First-principles data

isolated Rh⁰–Pb⁰ atom pair, lowest electronic state found, spin-unrestricted
functional: scalar-relativistic r2SCAN
remark: spin-contaminated, so the true ground state's may differ
net number of unpaired electrons at 0.5 Å: 1

an isolated pair of neutral S and Re atoms, lowest electronic state found, spin-unrestricted
functional: scalar-relativistic r2SCAN
net number of unpaired electrons at 1.2 Å: 1
net number of unpaired electrons at 1.3 Å: 1
net number of unpaired electrons at 1.4 Å: 1
net number of unpaired electrons at 1.5 Å: 1
net number of unpaired electrons at 1.6 Å: 1
net number of unpaired electrons at 1.8 Å: 3

isolated N⁰–Zr⁰ atom pair, lowest electronic state found, spin-unrestricted
functional: scalar-relativistic CCSD(T)
remark: less sure, as one determinant describes the pair poorly; unlike r2SCAN's
net number of unpaired electrons at 0.8 Å: 1

isolated Os⁰–Os⁰ atom pair, lowest electronic state found, spin-unrestricted
functional: scalar-relativistic LDA
remark: unlike r2SCAN's
net number of unpaired electrons at 0.6 Å: 0.00
net number of unpaired electrons at 0.8 Å: 4
net number of unpaired electrons at 0.9 Å: 4
net number of unpaired electrons at 2 Å: 2

an isolated pair of neutral Rh and Au atoms, lowest electronic state found, spin-unrestricted
functional: scalar-relativistic Hartree-Fock
remark: unlike r2SCAN's
net number of unpaired electrons at 0.5 Å: 2
net number of unpaired electrons at 0.6 Å: 2
net number of unpaired electrons at 0.7 Å: 2
net number of unpaired electrons at 1.4 Å: 4
net number of unpaired electrons at 1.6 Å: 4

isolated Y⁰–Sb⁰ atom pair, lowest electronic state found, spin-unrestricted
functional: scalar-relativistic PBE0
remark: unlike r2SCAN's
net number of unpaired electrons at 0.45 Å: 2
net number of unpaired electrons at 1.6 Å: 0.00

an isolated pair of neutral Al and Ag atoms, lowest electronic state found, spin-unrestricted
functional: scalar-relativistic MP2
remark: unlike r2SCAN's
net number of unpaired electrons at 1.3 Å: 0.00
net number of unpaired electrons at 1.4 Å: 0.00

isolated Hg⁰–Tl⁰ atom pair, lowest electronic state found, spin-unrestricted
functional: scalar-relativistic r2SCAN
net number of unpaired electrons at 1 Å: 1
net number of unpaired electrons at 1.1 Å: 1
net number of unpaired electrons at 1.2 Å: 1
net number of unpaired electrons at 1.3 Å: 3
net number of unpaired electrons at 1.4 Å: 3
net number of unpaired electrons at 1.5 Å: 3